Computed values

According to DFT-r2SCAN, MoTa₆ in I4/mmm has a bulk elastic modulus of 211 GPa. According to DFT-r2SCAN, Al₄CdP₄Se in R3m has a bulk elastic modulus of 82 GPa. At the DFT-r2SCAN level, Au₃Sc in I4/mmm shows a stiffness coefficient c11 of 170 GPa, a stiffness coefficient c12 of 102 GPa, a stiffness coefficient c13 of 128 GPa, a stiffness coefficient c33 of 177 GPa, a stiffness coefficient c44 of 64.5 GPa and a stiffness coefficient c66 of 28.6 GPa. According to r²SCAN+U, CoO₄Zn₃ in Pmn2₁ has a mean atoms-in-molecules (AIM) charge on Zn of 1.28 e, a mean atoms-in-molecules (AIM) charge on Co of 1.32 e and a mean atoms-in-molecules (AIM) charge on O of -1.29 e. At the r²SCAN+rVV10 level, C30H32N2 in P-1 shows a ratio of bulk modulus to shear modulus of 2.65, a longitudinal sound velocity of 3.67 km/s, a shear wave velocity of 1.84 km/s, an average speed of sound of 2.06 km/s, a Debye temp. of 297 K and a minimum lattice thermal conductivity of 0.95 W m-1 K-1. At the DFT-r2SCAN level, Mo₂Nb₃Ta₂ in R-3m shows a tantalum electric field gradient (Vzz) of -0.60 ×10²¹ V/m², a (Vxx − Vyy)/Vzz at the Ta site of 0.00, an abs(CQ) for Ta of 45.7 MHz, a highest-frequency Ta NQR line of 9.79 MHz, a molybdenum electric field gradient (Vzz) of 0.34 ×10²¹ V/m² and a (Vxx − Vyy)/Vzz at the Mo site of 0.00. According to DFT-r2SCAN, CoInTi₂ in C2/m has a stiffness coefficient c11 of 154 GPa, a stiffness coefficient c12 of 84.3 GPa, a stiffness coefficient c13 of 73.7 GPa, a stiffness coefficient c22 of 188 GPa, a stiffness coefficient c23 of 64.7 GPa and a stiffness coefficient c33 of 216 GPa. According to DFT-r2SCAN, As₃La₂MgNi₄ in P-4m2 has a color coordinate L* of 74, a redness (a*) of -2, a CIELAB b* of 3 and a C*ab of 3. According to r²SCAN+U, CoO₈RuSr₄ in Cmmm has a magnetization M of 0.00 Bohr magnetons per atom. According to r²SCAN+rVV10, GePa₂S₆ in Pnnm has a Ge–S nearest-neighbor distance of 2.63 Å and a Pa–S nearest-neighbor distance of 2.64 Å. At the DFT-r2SCAN level, BaRh6Bi4 in P-6m2 shows a barium electric field gradient (Vzz) of -1.48 ×10²¹ V/m², a (Vxx − Vyy)/Vzz at the Ba site of 0.00, an abs(CQ) for Ba of 8.43 MHz and a highest-frequency Ba NQR line of 4.22 MHz. At the DFT-r2SCAN level, Ir₃Si₄TiY₂ in P-4m2 shows a stiffness coefficient c11 of 204 GPa, a stiffness coefficient c12 of 142 GPa, a stiffness coefficient c13 of 147 GPa, a stiffness coefficient c33 of 240 GPa, a stiffness coefficient c44 of 49.9 GPa and a stiffness coefficient c66 of 43.8 GPa.